1. Zr<sub>3</sub>TiAl<sub>2</sub> (P-6m2): r²SCAN net magnetization 0.00 Bohr magnetons per atom
2. TlHgI<sub>3</sub> (Pnma): r2SCAN+rVV10 net magnetization 0.00 Bohr magnetons per atom